DFT results

When the (110) surface of Al₂MnTi (#123) (thickness t = 7.8 Å) is calculated with PBEsol+DMFT, the largest screened d-shell local moment in the paramagnetic phase is 3.379 Bohr magnetons and the maximum instantaneous local moment of a d shell is 3.546 Bohr magnetons. We ran PBEsol+DMFT on CrFe₂V (#216) and found that its largest screened d-shell local moment in the paramagnetic phase is 1.347 Bohr magnetons and its maximum instantaneous local moment of a d shell is 2.136 Bohr magnetons. We ran PBEsol+DMFT on Sb substituting for Si (site 3 of 3) in Co2Ni3Si10 (I4/mmm) (5% Sb) and found that its largest screened d-shell local moment in the paramagnetic phase is 0.030 Bohr magnetons and its maximum instantaneous local moment of a d shell is 1.283 Bohr magnetons. We ran PBEsol+DMFT on the (311) surface of L12 TaCo3 (Pm-3m) (5.4 Å film) and found that its largest screened d-shell local moment in the paramagnetic phase is 0.782 Bohr magnetons, its maximum instantaneous local moment of a d shell is 1.588 Bohr magnetons and its m*/m_band is 1.925. When Co₇Ge₃Si (#156) is calculated with PBEsol+DMFT, the largest screened d-shell local moment in the paramagnetic phase is 0.643 Bohr magnetons and the maximum instantaneous local moment of a d shell is 1.541 Bohr magnetons. We ran PBEsol+DMFT on a 2D sheet of 1T-cobalt diselenide (2-layer slab) and found that its largest screened d-shell local moment in the paramagnetic phase is 0.146 Bohr magnetons, its maximum instantaneous local moment of a d shell is 1.362 Bohr magnetons and its m*/m_band is 1.212. We ran PBEsol+DMFT on a P_Ge center in nickel orthogermanate (Ni₂GeO₄) (#227) (1 of 8 replaced) and found that its largest screened d-shell local moment in the paramagnetic phase is 1.879 Bohr magnetons and its maximum instantaneous local moment of a d shell is 1.912 Bohr magnetons. We ran PBEsol+DMFT on Li3RuO4 (P2/c) and found that its largest screened d-shell local moment in the paramagnetic phase is 2.302 Bohr magnetons and its maximum instantaneous local moment of a d shell is 2.624 Bohr magnetons. We ran PBEsol+DMFT on the (112̄0) surface of AlCu₂FeO₄ (#164) (thickness t = 5.6 Å) and found that its largest screened d-shell local moment in the paramagnetic phase is 4.735 Bohr magnetons and its maximum instantaneous local moment of a d shell is 4.760 Bohr magnetons. When a Si_Ga center in CGaMn₃ (#166) (1 of 7 replaced) is calculated with PBEsol+DMFT, the largest screened d-shell local moment in the paramagnetic phase is 2.341 Bohr magnetons and the maximum instantaneous local moment of a d shell is 2.885 Bohr magnetons. When the (110) surface of HfIrMoZr (#216) (thickness t = 4.6 Å) is calculated with PBEsol+DMFT, the largest screened d-shell local moment in the paramagnetic phase is 0.341 Bohr magnetons, the maximum instantaneous local moment of a d shell is 1.833 Bohr magnetons and the m*/m_band is 1.139. When the (010) surface of Co₆FeGa₅ (#65) (thickness t = 6.0 Å) is calculated with PBEsol+DMFT, the largest screened d-shell local moment in the paramagnetic phase is 2.335 Bohr magnetons and the maximum instantaneous local moment of a d shell is 2.617 Bohr magnetons. When a neutral Cr-on-Al antisite in Ti4CrAlN2 (P-6m2) (32-atom cell) is calculated with PBEsol+DMFT, the largest screened d-shell local moment in the paramagnetic phase is 3.376 Bohr magnetons and the maximum instantaneous local moment of a d shell is 3.695 Bohr magnetons. When a V_O⁰ center (site 2 of 3) in Li₂MnO₆Te (#5) (30 atoms per supercell) is calculated with PBEsol+DMFT, the largest screened d-shell local moment in the paramagnetic phase is 3.001 Bohr magnetons and the maximum instantaneous local moment of a d shell is 3.203 Bohr magnetons. We ran PBEsol+DMFT on Co₄NiPt₄ (#139) and found that its largest screened d-shell local moment in the paramagnetic phase is 1.136 Bohr magnetons, its maximum instantaneous local moment of a d shell is 1.744 Bohr magnetons and its m*/m_band is 2.468. We ran PBEsol+DMFT on the (001) surface of Ge₆TaTi₂ (#21) (thickness t = 6.7 Å) and found that its largest screened d-shell local moment in the paramagnetic phase is 0.272 Bohr magnetons, its maximum instantaneous local moment of a d shell is 1.663 Bohr magnetons and its m*/m_band is 1.126. We ran PBEsol+DMFT on Co7Ag3 (Amm2) and found that its largest screened d-shell local moment in the paramagnetic phase is 1.305 Bohr magnetons, its maximum instantaneous local moment of a d shell is 1.767 Bohr magnetons and its m*/m_band is 3.498. We ran PBEsol+DMFT on ClHf₂Pd₂Te₇ (#164) (middle impurity pair) and found that its largest screened d-shell local moment in the paramagnetic phase is 0.245 Bohr magnetons and its maximum instantaneous local moment of a d shell is 0.870 Bohr magnetons. When the (112̄0) surface of InSe₂V (#187) (thickness t = 4.9 Å) is calculated with PBEsol+DMFT, the largest screened d-shell local moment in the paramagnetic phase is 0.438 Bohr magnetons, the maximum instantaneous local moment of a d shell is 1.856 Bohr magnetons and the m*/m_band is 1.284. When indium orthovanadate-V is calculated with PBEsol+DMFT, the largest screened d-shell local moment in the paramagnetic phase is 0.000 Bohr magnetons and the maximum instantaneous local moment of a d shell is 1.453 Bohr magnetons. We ran PBEsol+DMFT on a W_Mo center in CrMn₃Mo₂ (#166) (1 of 8 replaced) and found that its largest screened d-shell local moment in the paramagnetic phase is 0.776 Bohr magnetons and its maximum instantaneous local moment of a d shell is 2.190 Bohr magnetons. We ran PBEsol+DMFT on a Cl_O center (4-fold site) in CaCu₂O₃ (#59) (1 of 24 replaced) and found that its largest screened d-shell local moment in the paramagnetic phase is 0.670 Bohr magnetons and its maximum instantaneous local moment of a d shell is 0.934 Bohr magnetons. We ran PBEsol+DMFT on the (112̄0) surface of LaMnO₆Sb (#149) (thickness t = 10.2 Å) and found that its largest screened d-shell local moment in the paramagnetic phase is 2.966 Bohr magnetons and its maximum instantaneous local moment of a d shell is 3.155 Bohr magnetons. When a V_Mn⁰ center (site 2 of 2) in K₂Mn₃S₄ (#13) (36 atoms per supercell) is calculated with PBEsol+DMFT (remark: not the ground state), the largest screened d-shell local moment in the paramagnetic phase is 4.674 Bohr magnetons and the maximum instantaneous local moment of a d shell is 4.712 Bohr magnetons.